First-principles data

Q: What does r2SCAN+rVV10 give for one N2 molecule in amorphous HfAl2O5 (at one cell's lowest site, centred 0.67 Å from the nearest atom of the undisturbed glass, closest contact N to Al 2.02 Å) (remark: not checked against measurements; a learned potential made the glass; bonds of the glass change; for the intact gas, which may also react with the glass)?
A: The dissolution energy (referenced to the free gas, negative if favorable) is 0.65 eV and the zero-point correction to the dissolution energy is 0.08 eV.

Task: estimate the rev-vdW-DF2 result for Ni(CH₃N(CH₃)CH₂CHN(CH₃)CH₃)Cl₂ adsorbed on NiAl(100) terminated by a layer of Al atoms (remark: this method missed its lab check; some starts fell apart, so it may be short-lived).
Answer: formation energy E_f with respect to solid nickel and gaseous CH₄, NH₃, HCl and H₂ 0.06 eV

Task: estimate the r2SCAN+rVV10 result for a metal-ferroelectric-metal stack of (111)-oriented Pca2_1 Hf₀.₅Zr₀.₅O₂ and Ir(111) electrodes at zero bias (6 cation planes thick, ordered alloy, fcc Ir strained to fit the film, abrupt single-domain model, polarization counted from cubic fluorite, with 1/2 O removed and 1/2 F added for each outermost cation at its top interface, polarized away from the top interface, at the interface that the polarization points away from) (remark: not checked against measurements).
Answer: Zr(film)–Ir(electrode) contacts per unit interface area 13.3 per nm², shortest Zr(film)–Ir(electrode) distance 2.85 Å, average Zr–Ir contact length (Zr in the film, Ir in the electrode) 3.40 Å, Hf(film)–Ir(electrode) contacts per unit interface area 15.5 per nm², shortest Hf(film)–Ir(electrode) distance 2.91 Å and average Hf–Ir contact length (Hf in the film, Ir in the electrode) 3.46 Å

Task: estimate the rev-vdW-DF2 result for *RuOF₄ → *RuOF₃ + *F on NH*-precovered Ru(0001), 7.9 NH* nm⁻² (surface cell area 1.02 nm²) (remark: this method missed its lab check on clean surfaces' barriers; the layer rearranges into a higher form than its reference, and a lower one may exist; the barrier may be too high, as the path starts above the reactants' lowest state).
Answer: energy barrier for the surface reaction from the adsorbed initial state 0.81 eV

Task: estimate the r2SCAN+rVV10 result for the band of the Hf-O stretch of OH bonded to Hf (the 3rd highest in wavenumber of 3 such; 2 modes per cell) at the reacting site after the step O-HfCl(OH)2* + H2O → O-Hf(OH)3* + HCl (earlier: HfCl4 binds at O-H and loses Cl as HCl, then H2O replaces the grafted group's Cl with OH, releasing HCl (twice)) on Q³ α-cristobalite SiO₂(101) surface (4.9 SiOH nm⁻²) (cell area 1.6 nm²) (remark: not checked against measurements; the product may have lower forms; less sure, as it couples to atoms that were held).
Answer: infrared band strength per cell for out-of-plane polarisation 20 km/mol

Task: estimate the LAK on r2SCAN geometries result for an O atom (bonded to 1 In and 2 Ga; 3.46 Å from the defect) at an O vacancy holding two H (charge +2; as one H on metal and a hydroxyl; the missing O was bonded to 3 Ga; nearest metals Ga at 1.8 Å, Ga at 2.3 Å, Ga at 2.7 Å, Ga at 3.0 Å and Ga at 3.0 Å) in amorphous In-Ga-O with In:Ga = 1:2 (remark: such values missed their lab check; a learned potential made the glass).
Answer: ¹⁷O quadrupolar coupling constant C_Q 4.01 MHz

Task: estimate the PBEsol result for Sc,H-codoped polar orthorhombic ZrO₂ (Pca2₁) with Sc on 3.12% of cation sites and H on 1.56% of anion sites (zero external stress, single Zr₃₁ScO₆₃H SQS cell, concerted ferroelectric switching via tetragonal geometry) (remark: not checked against measurements).
Answer: energy barrier to polarisation reversal, ΔE_b 40.5 meV per formula unit, reaction energy of polarization switching, E_final − E_initial, without dopant rearrangement 3.1 meV per formula unit and half of the polarisation reversal 2P_s along the c-axis 53.1 μC/cm²

Task: estimate the r2SCAN with HSE06 band edges result for interstitial Li in PbZrO3 (Pbam) (with the pure elements as reservoirs) (remark: a lower state may be missing; not checked against measurements).
Answer: midgap formation energy -1.45 eV and equilibrium charge state for a mid-gap Fermi level 1 e

Q: What does DD-r2SCAN give for Cl on C's site next to P on Si's site in 4H-SiC (P63mc) (in its lowest form at each charge) (remark: not checked against measurements)?
A: The relaxation volume in charge state 0 is 12.3 Å3, the biaxial strain coefficient of the formation energy, (001) plane, tensile strain positive, charge state q = 0 is -266 meV/%, the strain sensitivity of the defect formation energy under [100] uniaxial tensile stress, signed minimum over orientations (q = 0) is -123 meV/% and the rate of change of the formation energy with uniaxial-stress tensile strain along [100], q = 0, highest value over orientations is -72 meV/%.

Task: estimate the ωB97X-D3(BJ) result for the reaction of RuCl₄ with H₂O₂ to form Ru(OOH)Cl₃ and HCl in the gas phase.
Answer: internuclear distance of the reacting H–O bond in the second reactant 0.97 Å and Mayer bond order of the second reactant's reacting hydrogen–oxygen bond 0.98

Task: estimate the r2SCAN result for an O atom (bonded to 2 Ga and 1 Zn; to 1 In, 2 Ga and 1 Zn without the defect; 3.96 Å from the defect) at an O vacancy (charge +2; the missing O was bonded to 1 In and 3 Zn; nearest metals Zn at 2.0 Å, Zn at 2.5 Å, In at 2.5 Å, Zn at 2.9 Å and Zn at 3.2 Å) in low-density a-InGaZnO₄ (ρ = 4.75 g/cm³) (remark: not checked against measurements; a learned potential made the glass; without the cell's charged background, about 0.2 eV higher per unit of positive charge; with the core hole its sign may differ).
Answer: initial-state O 1s binding energy relative to the average for oxygen in the defect-free film 0.60 eV and O 1s binding energy shift in the initial-state approximation, relative to the same atom without the defect -0.04 eV

Q: What does PBEsol on r2SCAN geometries give for an extra iridium atom in sp² amorphous BN (q = +2, E_F = E_g/2 above the VBM, average of the lowest-energy sites of all cells) (remark: not checked against measurements; the glass is a bond-switching model; the glass settled further in some cells; an electronic state is unsure)?
A: The dissolution energy relative to bulk Ir is 3.86 eV and the solution energy referenced to the isolated Ir atom is -4.52 eV.